YSF (space group P4/nmm), on the lattice of NdSF
functional: DFT (PBEsol)
computed energy band gap: 1.37 eV

rutile TiO2 (space group P42/mnm)
functional: MS1
computed energy band gap: 2.28 eV
measured: band gap = 3.09 eV (rutile, catalyst powder, 3 m2/g)

BaZrF6 (space group Fm-3m)
functional: hybrid DFT (HSE06)
computed energy band gap: 9.19 eV

Ta3Zn (space group Pm-3n)
functional: DFT (PBEsol)
computed energy band gap: 0.00 eV

ScSb (space group P4/mmm)
functional: OFR2
computed energy band gap: 0.00 eV

MgLa2Zn3Al4 (space group P-4m2)
functional: DFT (r2SCAN)
computed energy band gap: 0.00 eV

Li2Au2SeS (space group C2/m), +1% biaxial strain parallel to (010)
functional: hybrid DFT (HSE06)
remark: doubtful: two programs disagree under PBEsol
computed energy band gap: 1.93 eV

TaMo6Cr (space group Cm)
functional: DFT (PBEsol)
computed energy band gap: 0.00 eV

WTlF6 (space group R-3)
functional: DFT (r2SCAN)
computed energy band gap: 0.00 eV

Ti3NbAl12 (space group Im-3m)
functional: hybrid DFT (HSE06)
computed energy band gap: 0.00 eV

Pb4HgSeTe4 (space group I4mm)
functional: HSEsol
computed energy band gap: 0.00 eV

Ni2Cu3Pt3Al2 (space group Pm), constrained to the Ni2Cu3Ag3Al2 lattice
functional: TM
computed energy band gap: 0.00 eV

LiFeBr2I2 (space group C2)
functional: HISS
computed energy band gap: 2.94 eV

Y4GeBiSe2 (space group P2/m)
functional: DFT (r2SCAN)
computed energy band gap: 0.00 eV

SrCaTi2O6 (space group Pmn21), constrained to the SrCaZr2O6 lattice
functional: hybrid DFT (HSE06)
computed energy band gap: 4.12 eV

Sn4Si7C (space group Pm)
functional: DFT (r2SCAN)
computed energy band gap: 0.00 eV